Compound	Space group	System	Theory	Energy difference ΔE with respect to the P-4m2 arrangement having 22% dissimilar-atom pairs [meV per atom]
AlGaP2	P-4m2	P-4m2 order with 67% unlike pairs	GFN1-xTB (tight binding)	-23.39